Simulation summary

| formula | space group | system | theory | E_form [eV/atom] | measured |
|---|---|---|---|---|---|
| ZrSiSe | P4/nmm | - | r2SCAN | -1.20 | - |
| half-Heusler LiMgSb | - | - | r2SCAN | -0.49 | - |
| Zr3Ni3C | Fd-3m | - | r2SCAN | -0.52 | - |
| ZrV₃O₉ | Cc | - | r²SCAN+U | -2.67 | - |
| Hf₁₅Ti₁₆NiAl₁₆ | P-3m1 | spin-unpolarized | r2SCAN | -0.33 | - |
| BaCuTeF | P4/nmm | - | r²SCAN+rVV10 | -2.16 | - |
| V₆CoGe | Pm-3 | - | r2SCAN | -0.23 | - |
| orthorhombic BaF2 | Pnma | - | r²SCAN+rVV10 | -4.22 | BaF2 (Fm-3m): formation enthalpy -4.162 eV/atom (298 K) |